{"compound": "Me-amd adlayer on Ru(10-15)", "system": "1.69 nm² cell, Me-amd: N,N'-dimethylacetamidinate", "method": "rev-vdW-DF2", "work function (2.4 per nm²) [eV]": 2.95, "mean Bader charge per adsorbate (2.4 per nm²) [e]": -0.43, "work function (3.0 per nm²) [eV]": 2.63, "mean Bader charge per adsorbate (3.0 per nm²) [e]": -0.46, "work function (3.5 per nm²) [eV]": 2.54, "mean Bader charge per adsorbate (3.5 per nm²) [e]": -0.48}
{"compound": "PtSi(011) (Si termination, axes b < a < c) with a CO adlayer", "system": "surface cell area 1.58 nm²", "method": "rev-vdW-DF2", "remark": "the surface itself rearranges; at best metastable in rev-vdW-DF2", "work function (7.6 per nm²) [eV]": 5.07, "mean Bader charge per adsorbate (7.6 per nm²) [e]": -0.39, "work function (10.8 per nm²) [eV]": 5.32, "mean Bader charge per adsorbate (10.8 per nm²) [e]": -0.46}
{"compound": "an adlayer of NH on Si-terminated hexagonal MoSi2(10-11)", "system": "1.07 nm² cell", "method": "rev-vdW-DF2", "work function (9.4 per nm²) [eV]": 3.01, "mean Bader charge per adsorbate (9.4 per nm²) [e]": -1.50, "work function (11.2 per nm²) [eV]": 3.29, "mean Bader charge per adsorbate (11.2 per nm²) [e]": -1.49}
{"compound": "Zn adlayer on the Rh(111) surface", "system": "surface cell area 1.01 nm²", "method": "rev-vdW-DF2", "remark": "lies above a mixture of thinner and denser layers in rev-vdW-DF2", "work function (9.9 per nm²) [eV]": 4.54, "mean Bader charge per adsorbate (9.9 per nm²) [e]": 0.18, "work function (11.9 per nm²) [eV]": 4.59, "mean Bader charge per adsorbate (11.9 per nm²) [e]": 0.17, "work function (13.9 per nm²) [eV]": 4.63, "mean Bader charge per adsorbate (13.9 per nm²) [e]": 0.16}
{"compound": "one W adatom on unsupported graphene with a divacancy whose 4 edge carbons are replaced in alternation by N and O", "system": "relaxed adsorbed position, 70 atoms per periodic cell of the sheet", "method": "r2SCAN+rVV10", "work function (on the atom's side) [eV]": 4.12}
{"compound": "an adlayer of atomic H on Mo(110)", "system": "1.12 nm² cell", "method": "rev-vdW-DF2", "work function (8.0 per nm²) [eV]": 4.79, "mean Bader charge per adsorbate (8.0 per nm²) [e]": -0.45, "work function (10.7 per nm²) [eV]": 4.84, "mean Bader charge per adsorbate (10.7 per nm²) [e]": -0.44, "work function (14.3 per nm²) [eV]": 4.85, "mean Bader charge per adsorbate (14.3 per nm²) [e]": -0.43}
{"compound": "clean C54-TiSi2(001)", "system": "inhibitor layer of butanal (bound by butanal → C4H7O* + H*), 0.6 molecules per nm² in a 1.57 nm² surface cell", "method": "r2SCAN+rVV10", "remark": "the slab has a lower form", "work function [eV]": 3.63}
{"compound": "initially bare NiAl(110), after adsorbing 4.3 O per nm²", "system": "0.92 nm² cell", "method": "r2SCAN+rVV10", "remark": "this method missed its lab check on level shifts", "work function [eV]": 5.14, "change in work function from the unmodified surface [eV]": 0.27}
{"compound": "NiSi (nickel silicide)", "space_group": "Pnma", "system": "freestanding 1.28-nm-thick (100)-oriented thin film, 20-atomic-layer slab, Si-terminated on both sides, unrelaxed spacing of 0.87 Å to the subsurface Ni layer", "method": "r2SCAN", "remark": "this method missed its lab check on elements' work functions", "work function [eV]": 4.95}
{"compound": "NO adsorbed on W(110)", "system": "surface cell area 1.14 nm²", "method": "rev-vdW-DF2", "work function (7.0 per nm²) [eV]": 6.36, "mean Bader charge per adsorbate (7.0 per nm²) [e]": -1.24, "work function (8.8 per nm²) [eV]": 6.28, "mean Bader charge per adsorbate (8.8 per nm²) [e]": -0.99, "work function (10.5 per nm²) [eV]": 6.67, "mean Bader charge per adsorbate (10.5 per nm²) [e]": -0.94}
{"compound": "single Ca atom on unsupported 1H-phase TaS2 monolayer with one Ta atom removed", "system": "relaxed adsorbed position, 47 atoms per periodic cell of the sheet", "method": "rev-vdW-DF2", "work function (on the atom's side) [eV]": 4.58}
{"compound": "Ir", "space_group": "Fm-3m", "system": "free-standing 2.31 nm thick (100) film, 12 atomic layers", "method": "PBEsol on rescaled r2SCAN geometries", "remark": "this method missed its lab check on elements' work functions", "work function [eV]": 5.71}
{"compound": "initially bare Al(111), after adsorbing 10.9 N per nm²", "system": "0.83 nm² cell", "method": "rev-vdW-DF2//r2SCAN+rVV10", "remark": "a rebuilt layer, which a real surface needn't reach; r2SCAN+rVV10 missed its lab check on level shifts", "work function [eV]": 4.14, "change in work function from the unmodified surface [eV]": -0.10}
{"compound": "initially bare Cu(110), after adsorbing 1.4 Cl per nm²", "system": "0.72 nm² cell", "method": "rev-vdW-DF2//r2SCAN+rVV10", "remark": "r2SCAN+rVV10 missed its lab check on level shifts", "work function [eV]": 5.16, "change in work function from the unmodified surface [eV]": 0.44}
{"compound": "RuAl", "space_group": "Pm-3m", "system": "free-standing 2.95 nm thick (110) film, 14 atomic layers, with 7.9 N atoms/nm² adsorbed in an ordered layer on the top face", "method": "RPBE on rescaled r2SCAN geometries", "remark": "this method missed its lab check on elements' work functions", "work function (mean of the top and bottom faces) [eV]": 5.08}
{"compound": "CHC on IrAl(110) with mixed Al/Ir termination", "system": "surface cell area 1.02 nm²", "method": "rev-vdW-DF2", "work function (1.0 per nm²) [eV]": 4.89, "mean Bader charge per adsorbate (1.0 per nm²) [e]": -1.10, "work function (2.0 per nm²) [eV]": 4.64, "mean Bader charge per adsorbate (2.0 per nm²) [e]": -1.11, "work function (2.9 per nm²) [eV]": 4.38, "mean Bader charge per adsorbate (2.9 per nm²) [e]": -1.02}
{"compound": "TiN (100) surface, bare before adsorption, with 2.8 × 10¹⁴ O atoms/cm² adsorbed", "system": "0.71 nm² surface cell", "method": "r2SCAN+rVV10", "remark": "a rebuilt layer, which a real surface needn't reach", "work function [eV]": 5.50, "change in work function from the unmodified surface [eV]": 2.70}
{"compound": "pseudomorphic Au/Ag(100)", "system": "1-ML overlayer", "method": "r2SCAN+rVV10", "work function [eV]": 5.05, "shortest distance from the first layer to substrate Ag [Å]": 2.87, "Bader charge per atom of the first layer [e]": -0.15, "magnitude of the top layer's Hirshfeld spin moment per atom [μB]": 0.00, "top layer's d-band centre relative to the Fermi level [eV]": -3.58}
{"compound": "single Rh atom on freestanding pristine monolayer 1H-TaS2", "system": "relaxed adsorbed position, 48 atoms per periodic cell of the sheet", "method": "rev-vdW-DF2", "work function (on the atom's side) [eV]": 5.85}
{"compound": "an adlayer of N(CH3)2 on Ni-terminated δ-Ni2Si(100) (axes b < a < c)", "system": "1.05 nm² cell", "method": "rev-vdW-DF2", "work function (3.8 per nm²) [eV]": 3.63, "mean Bader charge per adsorbate (3.8 per nm²) [e]": -0.52, "work function (4.8 per nm²) [eV]": 3.70, "mean Bader charge per adsorbate (4.8 per nm²) [e]": -0.45, "work function (5.7 per nm²) [eV]": 3.60, "mean Bader charge per adsorbate (5.7 per nm²) [e]": -0.41}
{"compound": "(CH3)3CN adlayer on the Si-terminated NbSi2(10-12) surface", "system": "surface cell area 1.53 nm²", "method": "rev-vdW-DF2", "work function (2.6 per nm²) [eV]": 3.61, "mean Bader charge per adsorbate (2.6 per nm²) [e]": -1.37, "work function (3.3 per nm²) [eV]": 3.59, "mean Bader charge per adsorbate (3.3 per nm²) [e]": -1.28, "work function (3.9 per nm²) [eV]": 3.37, "mean Bader charge per adsorbate (3.9 per nm²) [e]": -1.38}
{"compound": "Al-Sc compound Al3Sc", "space_group": "Pm-3m", "system": "freestanding 1.42-nm-thick (111)-oriented thin film, number of atomic layers N = 6", "method": "PBEsol on rescaled r2SCAN geometries", "remark": "this method missed its lab check on elements' work functions", "work function [eV]": 4.37}
{"compound": "bare Co(0001)", "system": "full inhibitor layer of 3-hexyne (bound by hexyne → C6H9* + ½ H2), 1.47 nm² cell, 3.4 molecules per nm²", "method": "r2SCAN+rVV10", "work function [eV]": 3.31}
{"compound": "IrSi(011) (Si termination, axes b < a < c) with a CH3 adlayer", "system": "surface cell area 1.57 nm²", "method": "rev-vdW-DF2", "remark": "the surface itself rearranges; a forced packing, past saturation", "work function (12.7 per nm²) [eV]": 3.98, "mean Bader charge per adsorbate (12.7 per nm²) [e]": -0.46}